Computed values

When intermetallic Ta4WRu [P4/mmm] is calculated with PBEsol, the lowest Γ-point phonon frequency excluding acoustic modes (imaginary reported as negative) is 74.43 cm⁻¹, the phonon-limited in-plane resistivity ρ_ab at 300 K is 7.709 μΩ-cm, the phonon contribution to the c-axis resistivity at 300 K is 14.61 μΩ-cm, the electron-phonon interaction constant lambda is 0.285 and the conduction-electron mean free path at 300 K is 14.06 nm.
When intermetallic ZrPtCoZn [I-4m2] is calculated with PET-OMat-S (machine-learned potential), the lowest Γ-point phonon frequency excluding acoustic modes (imaginary reported as negative) is 129.8 cm⁻¹.
When AgCuHgGeSe4 [I-4] (-1% biaxial strain in the (100) plane) is calculated with r²SCAN, the lowest Γ-point phonon frequency excluding acoustic modes (imaginary reported as negative) is 22.02 cm⁻¹.
When In2Al4N3As3 [P3m1] (on the lattice of In2Al4N3P3) is calculated with MACE-MPA-0 (machine-learned potential), the lowest Γ-point phonon frequency excluding acoustic modes (imaginary reported as negative) is 39.85 cm⁻¹.
When intermetallic MoPt3 [Pmmn] (+1.6% biaxial strain in the (100) plane) is calculated with MEAM (force field), the lowest Γ-point phonon frequency excluding acoustic modes (imaginary reported as negative) is 64.91 cm⁻¹.
We ran rVV10 on magnesium lead iodide (MgPb2I6) [C2/m] (-3% uniaxial strain along [010]) and found that its lowest Γ-point phonon frequency excluding acoustic modes (imaginary reported as negative) is 13.65 cm⁻¹.
We ran PBEsol on Ba3Sr3As2PBr3 [Cm] and found that its lowest Γ-point phonon frequency excluding acoustic modes (imaginary reported as negative) is 60.74 cm⁻¹.
We ran PBEsol on full-Heusler CrCo2In (on the lattice of TiCo2In) and found that its lowest Γ-point phonon frequency excluding acoustic modes (imaginary reported as negative) is 176.7 cm⁻¹.
When molybdenum mercury indium fluoride (MoHgInF6) [P312] (on the lattice of MoZnInF6) is calculated with HSE06, the lowest Γ-point phonon frequency excluding acoustic modes (imaginary reported as negative) is -29.50 cm⁻¹.
When intermetallic Ti3Ru4Pt [Pmmm] is calculated with PBEsol, the lowest Γ-point phonon frequency excluding acoustic modes (imaginary reported as negative) is -50.77 cm⁻¹.
When Fr2MoOBr5 [I4mm] (on the lattice of Fr2MoOCl5) is calculated with HSE06, the lowest Γ-point phonon frequency excluding acoustic modes (imaginary reported as negative) is 17.65 cm⁻¹.
We ran PET-MAD-S 1.6+D3(BJ) (machine-learned potential) on AsAt3 [R-3] (at 6 GPa) and found that its lowest Γ-point phonon frequency excluding acoustic modes (imaginary reported as negative) is 34.96 cm⁻¹.